DFT results

## amorphous Si3N4 surface with 4.3 NH2 nm⁻² and 4.3 NH nm⁻², (1-ethyl-1,4-cyclohexadiene)(ethylbenzene)ruthenium adsorbed on a full inhibitor layer of acetic acid (bound by AcOH + NH2* → C2H3O2* + NH3; 4.3 per nm²), less one molecule per cell,, in-plane cell area 1.16 nm²
r2SCAN+rVV10 results
remark: not checked against measurements; crowded by its periodic images; one patch of a glass that a learned potential made; the slab has a lower form
molecular adsorption energy (negative if bound): -1.02 eV

## bare (100) face of TiN, tetrakis(dimethylamido)zirconium adsorbed on a full inhibitor layer of acetic acid (bound by AcOH → C2H3O2* + ½ H2; 5.6 per nm²), less one molecule per cell,, in-plane cell area 1.78 nm²
optB88-vdW//r2SCAN+rVV10 results
remark: not checked against measurements; its electronic state is in doubt
molecular adsorption energy (negative if bound): -1.42 eV

## SiOCH model surface of methylated a-SiO2 (2.8 Si-CH3/nm², 1.4 OH/nm²), isopropoxodimethylaluminium adsorbed, in-plane cell area 1.45 nm²
rev-vdW-DF2//r2SCAN+rVV10 results
remark: not checked against measurements; one patch of a glass that a learned potential made; the slab may have a lower form
molecular adsorption energy (negative if bound): -1.03 eV

## bare W(110), MoOCl4 adsorbed on a full inhibitor layer of ethanol (bound by EtOH → C2H5O* + ½ H2; 6.7 per nm²), less one molecule per cell,, 1.48 nm² cell
r2SCAN+rVV10 results
remark: not checked against measurements; the inhibitors move aside, over an unknown barrier; the reference layer relaxed to a lower form
molecular adsorption energy (negative if bound): -4.75 eV

## bare Ru(0001), AlCl3 adsorbed on a full inhibitor layer of butanethiol (bound by BuSH → C4H9S* + ½ H2; 5.7 per nm²), 1.57 nm² cell
rev-vdW-DF2//r2SCAN+rVV10 results
remark: not checked against measurements
molecular adsorption energy (negative if bound): -0.39 eV